1. Ta<sub>2</sub>Rh<sub>3</sub>Pd<sub>3</sub> (space group Pmmm): r2SCAN meta-GGA E<sub>form</sub> -0.54 eV per atom
2. CaLa<sub>2</sub>Mg (space group P4/mmm): r2SCAN meta-GGA density of states at the Fermi energy 0.96 per eV per atom
3. LiCuZrS3 (space group P21/m): r2SCAN meta-GGA hole mass along the b-axis 0.36 m_e, effective hole mass along a direction tilted 15° from the c axis 1.8 m_e, effective hole mass along a direction tilted 15° from the normal to the b–c plane 4.8 m_e
4. CrNi<sub>6</sub>Sn (space group P4/mmm): r2SCAN meta-GGA net magnetic moment μ 0.27 μ_B/atom